Calculated properties

Task: estimate the r²SCAN+rVV10 shifted to the HSE06 gap result for Cd(NH3)2Br2 (C2/m).
Answer: threshold energy for direct absorption of 1 per micrometer 4.82 eV, computed blueshift of the absorption onset from the bandgap 0.22 eV, threshold energy for direct absorption of 10 per micrometer 5.76 eV, direct absorption coefficient at 589 nm 0.00 per μm and ideal PCE at 0.5 μm absorber thickness (direct transitions only) 0.0 %

Task: estimate the r²SCAN+U shifted to the HSE06 gap result for rhombohedral CaNiF6 (R-3).
Answer: threshold energy for direct absorption of 1 per micrometer 4.53 eV, computed blueshift of the absorption onset from the bandgap 0.12 eV, threshold energy for direct absorption of 10 per micrometer 4.74 eV, direct absorption coefficient at 589 nm 0.00 per μm and ideal PCE at 0.5 μm absorber thickness (direct transitions only) 0.0 %

Task: estimate the r²SCAN+U shifted to the HSE06 gap result for orthorhombic CaFeInO4 (Cmcm).
Answer: threshold energy for direct absorption of 1 per micrometer 3.32 eV, computed blueshift of the absorption onset from the bandgap 0.18 eV, threshold energy for direct absorption of 10 per micrometer 4.42 eV, direct absorption coefficient at 589 nm 0.00 per μm and ideal PCE at 0.5 μm absorber thickness (direct transitions only) 2.2 %

Q: What does r²SCAN+rVV10 shifted to the HSE06 gap give for Al2Se2ICl (Cm)?
A: The threshold energy for direct absorption of 1 per micrometer is 4.01 eV, the computed blueshift of the absorption onset from the bandgap is 1.18 eV, the threshold energy for direct absorption of 10 per micrometer is 4.93 eV, the direct absorption coefficient at 589 nm is 0.00 per μm and the ideal PCE at 0.5 μm absorber thickness (direct transitions only) is 0.9 %.

Task: estimate the r²SCAN+U shifted to the HSE06 gap result for monoclinic Na2MgNiF6 (P21/c).
Answer: threshold energy for direct absorption of 1 per micrometer 7.02 eV, computed blueshift of the absorption onset from the bandgap 0.42 eV, threshold energy for direct absorption of 10 per micrometer 8.28 eV, direct absorption coefficient at 589 nm 0.00 per μm and ideal PCE at 0.5 μm absorber thickness (direct transitions only) 0.0 %

Q: What does r²SCAN+rVV10 shifted to the HSE06 gap give for orthorhombic RbPu2Cl7 (Cmmm)?
A: The threshold energy for direct absorption of 1 per micrometer is 3.61 eV, the computed blueshift of the absorption onset from the bandgap is 0.17 eV, the threshold energy for direct absorption of 10 per micrometer is 5.59 eV, the direct absorption coefficient at 589 nm is 0.00 per μm and the ideal PCE at 0.5 μm absorber thickness (direct transitions only) is 0.7 %.

Task: estimate the r²SCAN+rVV10 shifted to the HSE06 gap result for orthorhombic Cs5SbS4F2 (Amm2).
Answer: threshold energy for direct absorption of 1 per micrometer 3.69 eV, computed blueshift of the absorption onset from the bandgap 0.32 eV, threshold energy for direct absorption of 10 per micrometer 4.08 eV, direct absorption coefficient at 589 nm 0.00 per μm and ideal PCE at 0.5 μm absorber thickness (direct transitions only) 0.7 %

Task: estimate the r²SCAN+rVV10 shifted to the HSE06 gap result for monoclinic K2NpCl6 (C2/m).
Answer: threshold energy for direct absorption of 1 per micrometer 3.78 eV, computed blueshift of the absorption onset from the bandgap 0.18 eV, threshold energy for direct absorption of 10 per micrometer 5.12 eV, direct absorption coefficient at 589 nm 0.00 per μm and ideal PCE at 0.5 μm absorber thickness (direct transitions only) 0.3 %

Task: estimate the r²SCAN+rVV10 shifted to the HSE06 gap result for monoclinic C6H16N2O6P2Pb (C2/c).
Answer: threshold energy for direct absorption of 1 per micrometer 5.45 eV, computed blueshift of the absorption onset from the bandgap 0.33 eV, threshold energy for direct absorption of 10 per micrometer 5.83 eV, direct absorption coefficient at 589 nm 0.00 per μm and ideal PCE at 0.5 μm absorber thickness (direct transitions only) 0.0 %

Q: What does r²SCAN+rVV10 shifted to the HSE06 gap give for triclinic C8H11N5O4 (P-1)?
A: The threshold energy for direct absorption of 1 per micrometer is 4.60 eV, the computed blueshift of the absorption onset from the bandgap is 0.03 eV, the threshold energy for direct absorption of 10 per micrometer is 4.66 eV, the direct absorption coefficient at 589 nm is 0.00 per μm and the ideal PCE at 0.5 μm absorber thickness (direct transitions only) is 0.0 %.

Q: What does r²SCAN shifted to the HSE06 gap give for clinopyroxene NaInGe2O6?
A: The threshold energy for direct absorption of 1 per micrometer is 4.68 eV, the computed blueshift of the absorption onset from the bandgap is 0.31 eV, the threshold energy for direct absorption of 10 per micrometer is 5.57 eV, the direct absorption coefficient at 589 nm is 0.00 per μm and the ideal PCE at 0.5 μm absorber thickness (direct transitions only) is 0.0 %.

Q: What does r²SCAN shifted to the HSE06 gap give for trigonal RbPmMo2O8 (P-3m1) (remark: 4f levels left out)?
A: The threshold energy for direct absorption of 1 per micrometer is 5.60 eV, the computed blueshift of the absorption onset from the bandgap is 0.06 eV, the threshold energy for direct absorption of 10 per micrometer is 5.74 eV, the direct absorption coefficient at 589 nm is 0.00 per μm and the ideal PCE at 0.5 μm absorber thickness (direct transitions only) is 0.0 %.

Q: What does r²SCAN shifted to the HSE06 gap give for ilmenite-type ZnSiO3 (R-3)?
A: The threshold energy for direct absorption of 1 per micrometer is 6.18 eV, the computed blueshift of the absorption onset from the bandgap is 0.22 eV, the threshold energy for direct absorption of 10 per micrometer is 7.09 eV, the direct absorption coefficient at 589 nm is 0.00 per μm and the ideal PCE at 0.5 μm absorber thickness (direct transitions only) is 0.0 %.

Q: What does r²SCAN+rVV10 shifted to the HSE06 gap give for monoclinic TlTaSBr4 (C2)?
A: The threshold energy for direct absorption of 1 per micrometer is 2.99 eV, the computed blueshift of the absorption onset from the bandgap is 0.16 eV, the threshold energy for direct absorption of 10 per micrometer is 3.56 eV, the direct absorption coefficient at 589 nm is 0.00 per μm and the ideal PCE at 0.5 μm absorber thickness (direct transitions only) is 4.2 %.

Q: What does r²SCAN shifted to the HSE06 gap + SOC give for trigonal BiGeSbO6 (P-31c)?
A: The threshold energy for direct absorption of 1 per micrometer is 3.57 eV, the computed blueshift of the absorption onset from the bandgap is 0.34 eV, the threshold energy for direct absorption of 10 per micrometer is 3.98 eV, the direct absorption coefficient at 589 nm is 0.00 per μm and the ideal PCE at 0.5 μm absorber thickness (direct transitions only) is 0.8 %.

Task: estimate the r²SCAN shifted to the HSE06 gap result for MgZnPdF6 (P-31c).
Answer: threshold energy for direct absorption of 1 per micrometer 4.31 eV, computed blueshift of the absorption onset from the bandgap 0.01 eV, threshold energy for direct absorption of 10 per micrometer 4.33 eV, direct absorption coefficient at 589 nm 0.00 per μm and ideal PCE at 0.5 μm absorber thickness (direct transitions only) 0.0 %